DFT results

According to transition-state theory on optB88-vdW//r²SCAN+rVV10, the reaction Ru(EtCp)2 → C14H17Ru* + H* (by C-H scission; Ru(EtCp)2 = bis(ethylcyclopentadienyl)ruthenium) at a full inhibitor layer of pyridine (bound by pyridine → pyridine*; 2.5 per nm²), less one molecule per cell, on bare Ru(0001) (1.57 nm² cell, gas at 10 Pa) (remark: not checked against measurements; with estimated vibrations) has a Arrhenius activation energy of the reaction from the adsorbed state (250 °C) of 1.09 eV, a log10 of the rate constant of the reaction from the adsorbed state in s⁻¹ (250 °C) of 2.3, a log10 of the reverse rate constant in s⁻¹ (250 °C) of 9.7 and a log10 of the reaction probability per collision (250 °C) of -4.0. According to transition-state theory on rev-vdW-DF2//r²SCAN+rVV10, the reaction O-H* + HfCl4 → O-HfCl3* + HCl at a full inhibitor layer of (dimethylamino)trimethylsilane (bound by SiMe3(NMe2) + H* → SiC3H9* + C2H7N; 0.7 per nm²) on methylated amorphous SiO2 with 2.8 Si-CH3/nm² and 1.4 OH/nm² (model of SiOCH) (supercell area 1.45 nm², p_gas = 10 Pa) (remark: not checked against measurements; one patch of a glass that a learned potential made; the slab may have a lower form; with estimated vibrations) has a Arrhenius activation energy of the reaction from the adsorbed state (250 °C) of 0.58 eV, a log10 of the rate constant of the reaction from the adsorbed state in s⁻¹ (250 °C) of 7.1, a log10 of the reverse rate constant in s⁻¹ (250 °C) of 9.5, a Arrhenius activation energy of desorption of the gaseous product (250 °C) of 0.23 eV, a log10 of the rate constant of desorption of the gaseous product in s⁻¹ (250 °C) of 11.7 and a log10 of the reaction probability per collision (250 °C) of -6.5. At the transition-state theory on rev-vdW-DF2//r²SCAN+rVV10 level, the reaction HfCp(NMe2)3 → C11H22HfN3* + H* (by C-H scission; HfCp(NMe2)3 = (cyclopentadienyl)tris(dimethylamido)hafnium) at a full inhibitor layer of diethyl sulfide (bound by Et2S → C2H5S* + C2H5*; 2.7 per nm²) on W(110) (clean surface) (supercell area 1.48 nm², p_gas = 10 Pa) (remark: not checked against measurements; the inhibitors move aside, over an unknown barrier; with estimated vibrations) shows a Arrhenius activation energy of the reaction from the adsorbed state (250 °C) of 1.39 eV, a log10 of the rate constant of the reaction from the adsorbed state in s⁻¹ (250 °C) of -5.2, a log10 of the reverse rate constant in s⁻¹ (250 °C) of 10.1 and a log10 of the reaction probability per collision (250 °C) of -19.3. At the transition-state theory on optB88-vdW//r²SCAN+rVV10 level, the reaction C5H13O3Si* + H2 → C5H14O3Si + H* at a full inhibitor layer of trimethoxy(propyl)silane (bound by Si(nPr)(OMe)3 + H* → SiC5H13O2* + CH4O; 2.0 per nm²) on a-TiO2 with an OH site density of 4.1 sites/nm² (supercell area 1.46 nm², p_gas = 10 Pa) (remark: r2SCAN+rVV10 missed its lab check on layers' densities and losses; one patch of a glass that a learned potential made; with estimated vibrations) shows a Arrhenius activation energy of the reaction from the adsorbed state (250 °C) of 1.94 eV, a log10 of the rate constant of the reaction from the adsorbed state in s⁻¹ (250 °C) of -7.4, a log10 of the reverse rate constant in s⁻¹ (250 °C) of 12.2, a Arrhenius activation energy of desorption of the gaseous product (250 °C) of 1.12 eV, a log10 of the rate constant of desorption of the gaseous product in s⁻¹ (250 °C) of 11.0 and a log10 of the reaction probability per collision (250 °C) of -22.7. At the transition-state theory on optB88-vdW//r²SCAN+rVV10 level, the reaction Ru(dmbd)(CO)3 → Ru(dmbd)(CO)2* + CO (Ru(dmbd)(CO)3 = tricarbonyl(2,3-dimethylbutadiene)ruthenium) on β-Si3N4(0001) with 6.0 OH and 6.0 NH per nm² (1.50 nm² cell, gas at 10 Pa) (remark: r2SCAN+rVV10 missed its lab check on sticking probabilities; the slab has a lower form; with estimated vibrations) shows a Arrhenius activation energy of the reaction from the adsorbed state (250 °C) of 1.46 eV, a log10 of the rate constant of the reaction from the adsorbed state in s⁻¹ (250 °C) of -0.6, a log10 of the reverse rate constant in s⁻¹ (250 °C) of 11.0 and a log10 of the reaction probability per collision (250 °C) of -12.4. According to transition-state theory on HSE06-D3(BJ)//r²SCAN+rVV10, the reaction MoCl5 → MoCl4* + Cl* at a full inhibitor layer of pivalic acid (bound by tBuCOOH + OH* → C5H9O2* + H2O; 3.6 per nm²), less one molecule per cell, on a-Al2O3 with an OH site density of 7.2 sites/nm² (supercell area 1.11 nm², p_gas = 10 Pa) (remark: not checked against measurements; from a constrained structure, not a true saddle; one patch of a glass that a learned potential made; the constraint may raise the top; the slab has a lower form; with estimated vibrations) has a Arrhenius activation energy of the reaction from the adsorbed state (400 °C) of 0.75 eV, a log10 of the rate constant of the reaction from the adsorbed state in s⁻¹ (400 °C) of 4.7 and a log10 of the reaction probability per collision (400 °C) of -5.8. According to transition-state theory on r²SCAN+rVV10, the reaction HfCp(NMe2)3 → C11H22HfN3* + H* (by C-H scission; HfCp(NMe2)3 = (cyclopentadienyl)tris(dimethylamido)hafnium) at a full inhibitor layer of methanesulfonic acid (bound by MeSO3H → CH3SO3* + ½ H2; 5.4 per nm²), less one molecule per cell, on Cu(111) (clean surface) (supercell area 1.48 nm², p_gas = 10 Pa) (remark: not checked against measurements; an unconfirmed saddle; the inhibitors move aside, over an unknown barrier; the reference layer relaxed to a lower form; with estimated vibrations) has a Arrhenius activation energy of the reaction from the adsorbed state (250 °C) of 0.49 eV, a log10 of the prefactor of the reaction from the adsorbed state in s⁻¹ (250 °C) of 12.7, a log10 of the rate constant of the reaction from the adsorbed state in s⁻¹ (250 °C) of 8.0, a log10 of the reverse rate constant in s⁻¹ (250 °C) of 3.9 and a log10 of the reaction probability per collision (250 °C) of -3.9. According to transition-state theory on r²SCAN+rVV10, the reaction Ru(dmbd)(CO)3 → Ru(dmbd)(CO)2* + CO* (Ru(dmbd)(CO)3 = tricarbonyl(2,3-dimethylbutadiene)ruthenium) at a full inhibitor layer of trimethoxy(propyl)silane (bound by Si(nPr)(OMe)3 → SiC5H13O2* + CH3O*; 1.7 per nm²) on bare TiN(100) slab (supercell area 1.78 nm², p_gas = 10 Pa) (remark: not checked against measurements; an unconfirmed saddle; its electronic state is in doubt; with estimated vibrations) has a Arrhenius activation energy of the reaction from the adsorbed state (250 °C) of 1.46 eV, a log10 of the prefactor of the reaction from the adsorbed state in s⁻¹ (250 °C) of 11.8, a log10 of the rate constant of the reaction from the adsorbed state in s⁻¹ (250 °C) of -2.2 and a log10 of the forward rate per site in s⁻¹, ignoring the reverse reaction (250 °C) of -12.0.